Calculated properties

[PET-OMAD-S (machine-learned potential)] Pb2SeS (P4/mmm): θ_D from the mean sound velocity = 189.6 K
[MACE-MPA-0 (machine-learned potential)] AlP3O9 (Cc): θ_D from the mean sound velocity = 661.2 K